First-principles data

* OZn (P63mc), wurtzite, under hydrostatic tensile stress: RPBE hydrostatic tensile stress at a mean linear strain of 0.8% 2.65 GPa, hydrostatic tensile stress at a mean linear strain of 2% 6.03 GPa, hydrostatic tensile stress at a mean linear strain of 4% 10.5 GPa, hydrostatic tensile stress at a mean linear strain of 6% 13.7 GPa, hydrostatic tensile stress at a mean linear strain of 8% 16.0 GPa, hydrostatic tensile stress at a mean linear strain of 8.2% 16.1 GPa